First-principles data

r2SCAN+rVV10 gives HgSnBi2 in Pmmn, No. 59 a relative surplus of electronic states immediately below the Fermi energy over those immediately above of 0.70 % and a density of states on the low-DOS side of the Fermi energy of 0.44 per eV per atom.
r2SCAN+rVV10 gives CuTaF6 (100) in P4_2/mcm, No. 132 (remark: perhaps lowered by a distortion) a specific surface energy of 0.30 J m⁻².
DFT (r2SCAN) predicts that Sc4Ni3Si in Pmm2 has a first-step H2 uptake by mass of 1.05 %.
r2SCAN+rVV10 gives Cd3Ga2Se6 in R3, No. 146 a bulk elastic modulus of 38 GPa.